Simulation summary

Calculations on the gas-phase reaction Mg(C5Me5)2 → Mg(C5Me5) + C5Me5 with PBE0-D3(BJ) (remark: not checked against measurements) yield a bond dissociation enthalpy at 298 K of 300.3 kJ/mol and a reaction entropy at 298 K and 1 bar of 216 J/(mol K).

With LAK on r2SCAN geometries, we obtain for an In atom (neighbours O at 2.08, 2.15, 2.16 and 2.18 Å; nearest metal In at 2.99 Å; 2.9 Å from the defect) with the most spin in its sphere at an O vacancy holding one H (charge 0; as H on metal; the missing O was bonded to 4 In; nearest metals In at 1.9 Å, In at 2.3 Å, Zn at 2.6 Å, In at 2.8 Å and In at 2.9 Å) in In-Ga-Zn oxide (amorphous, 10:1:1 metal atomic ratio) (remark: not checked against measurements; a learned potential made the glass; it may ionize in a larger cell; the isotropic part lacks core polarization; this form is never the stable one in HSE06) an isotropic ¹¹⁵In hyperfine coupling of 2869 MHz, a principal ¹¹⁵In hyperfine value (smallest in size) of 2777 MHz, a principal ¹¹⁵In hyperfine value (middle in size) of 2781 MHz and a principal ¹¹⁵In hyperfine value (largest in size) of 3048 MHz.

Calculations on a Zn atom (with a share of the trapped electrons; neighbours O at 1.97, 2.01 and 2.11 Å; nearest metal Ga at 2.57 Å; 3.63 Å from the defect) at interstitial H (charge -1; as a hydroxyl; nearest metals Zn at 2.4 Å, Zn at 2.5 Å, In at 2.7 Å, Zn at 2.8 Å and Zn at 3.3 Å) in In-Ga-Zn oxide (amorphous, 1:1:2 metal atomic ratio) with LAK ΔSCF on r2SCAN geometries (remark: not checked against measurements; a learned potential made the glass; metals trap two of the electrons, and in HSE06 such forms are almost never as stable as charge +1; includes a lasting rearrangement of the glass; without the cell's charged background, about 0.2 eV higher per unit of positive charge) yield a core-level Zn 2p binding-energy shift (relative to its element's mean in the defect-free film) of 0.06 eV.

With DFT-PBEsol, we obtain for C diffusion along the Σ = 5 symmetrical [001] tilt boundary on the (310) plane in body-centred cubic Mo (remark: the same calculation in r2SCAN missed its lab check) an energy of the substitutional C above the most stable state of C there of 2.38 eV and an energy of the interstitial C above the most stable state of C there of 0.00 eV.